Compound & Space group & System & Theory & net magnetization [μB/atom] \\
\hline
Mo3FeCo2B3 & Amm2, #38 & - & GGA-PBE & 0.22 \\
Rh3Co2Ru7 & P-62m & - & GGA-PBEsol & 0.08 \\
Cs2TiPCl & P-6m2, #187 & (11-20) slab, 8.5 Å film & WC & 0.19 \\
VSnS4 & P2/m, #10 & isolated sheet, 1 layer & DFT-LDA & 0.10 \\
NiCu & - & (001) thin film, about 8 Å thick ({311} on the underlying cubic axes), with Mn for the outermost Cu & DFT-LDA & 0.98 \\
CoCu & P-3m1, #164 & - & GGA-PBE & 0.82 \\
PdAu3 & - & (111) thin film, about 9 Å thick, with Fe for the outermost Au & vdW-DF-cx & 1.19 \\
HfZrVTe6 & Cm & - & GGA-PBE & 0.18 \\